Simulation summary

## Al2GaBAs4 (R3m)
PET-OMat-S (machine-learned potential) results
bulk modulus B_0: 71 GPa

## TaAuNi2 (I4/mmm)
MACE-MPA-0 (machine-learned potential) results
bulk modulus B_0: 222 GPa

## ZnRhSr (Imma)
PBEsol results
bulk modulus B_0: 81 GPa

## MgCuZn2 (P4/mmm)
PBEsol results
bulk modulus B_0: 81 GPa

## Sc4CuRu3 (Im-3m)
PET-OMAD-S (machine-learned potential) results
bulk modulus B_0: 128 GPa

## Lu2H2ClI3 (P3m1)
PET-OMat-S+D3(BJ) (machine-learned potential) results
bulk modulus B_0: 30 GPa

## Mg3Ba3AsN2H3 (R3)
HISS results
bulk modulus B_0: 45 GPa

## TaMoIr2 (Cmmm)
PET-OMAD-S (machine-learned potential) results
bulk modulus B_0: 304 GPa

## Mo5W3 (Im-3m)
r2SCAN results
bulk modulus B_0: 292 GPa

## sodium orthovanadate (P-43m)
vdW-DF results
bulk modulus B_0: 46 GPa

## SrZrSb (I4/mmm)
HSE06 results
bulk modulus B_0: 48 GPa

## SnCd4S3Se2 (Imm2)
r2SCAN results
bulk modulus B_0: 71 GPa

## Al3MoY4 (I4/mmm)
PBEsol results
bulk modulus B_0: 76 GPa

## Ti5Cu (Cmmm)
PET-MAD-S 1.6 (machine-learned potential) results
bulk modulus B_0: 97 GPa

## InAl4P3As2 (R3m)
PBEsol results
bulk modulus B_0: 76 GPa

## HgCd2SeTe2 (Cm)
Stillinger-Weber (force field) results
bulk modulus B_0: 46 GPa